Simulation summary

1. tetragonal CdZr2Au3 [P4/mmm]: PBEsol formation energy -0.47 eV/atom
2. trigonal TiTa3C2 [P3m1]: HISS (remark: without LO-TO splitting) maximum zone-center phonon frequency (no LO-TO splitting) 696 cm^-1
3. rhombohedral LaPdGaZn [R3m]: PBEsol elastic stiffness constant C13 55.32 GPa, elastic stiffness constant C33 99.38 GPa, elastic stiffness constant C44 29.47 GPa, intraband plasma frequency ωp (isotropic average) 4.671 eV, ħω_p,ab 5.208 eV, ħω_p,c 3.347 eV
4. tetragonal ordered Cs0.25K0.75H [I4/mmm]: r²SCAN (remark: without LO-TO splitting) maximum zone-center phonon frequency (no LO-TO splitting) 698 cm^-1
5. orthorhombic Nb5Pd [Cmmm], biaxially strained by +2% in the (010) plane, cell otherwise fixed: HSE06 near-Fermi-level density of states (DOS, window half-width ≈ 0.2 eV) 0.691 states/eV per atom, strain energy 16.80 meV/atom, mean in-plane stress σ∥ (positive = tensile) 7.438 GPa
6. SnTe2 [P63/mmc]: HSE06 calculated band gap 0.00 eV
7. cubic Zn4OTe3 [P-43m], (001)-plane biaxial strain: -1.5%: HSE06 (remark: doubtful) calculated band gap 0.54 eV
8. monoclinic LiYCl4 [C2/m], +2% strain along the [010] axis, no transverse cell relaxation: DD-r²SCANH+SOC calculated band gap 7.19 eV
9. rhombohedral SrNiCuGa [R3m]: r²SCAN+rVV10 average volume per atom 19.7 Å3/atom
10. Ba4SrAu2S7O [Cm], -1.5% biaxial strain in the (100) plane: PBEsol strain energy 2.176 meV/atom, mean in-plane stress σ∥ (positive = tensile) -0.940 GPa
11. rhombohedral CdHfN2 [R-3m]: HSE06 (remark: doubtful) formation energy -0.81 eV/atom
12. LaGa3Al4 [P4/mmm]: PBEsol lowest Γ-point phonon frequency excluding acoustic modes (imaginary reported as negative) 53.79 cm^-1
13. half-Heusler TiIrSb: PET-OMAD-S (machine-learned potential) formation energy -0.78 eV/atom
14. monoclinic ordered Hg0.25Zn0.75S0.5Se0.5 [Pm], +3% strain along the [100] axis, no transverse cell relaxation: MACE-MPA-0 (machine-learned potential) lowest Γ-point phonon frequency excluding acoustic modes (imaginary reported as negative) 32.09 cm^-1
15. RbCl2F [P4/mmm], -0.5% uniaxial strain along [100]: SCAN average volume per atom 26.5 Å3/atom
16. orthorhombic V2MoO8 [Cmm2], (001)-plane biaxial strain: +2%: HSE06 calculated band gap 1.98 eV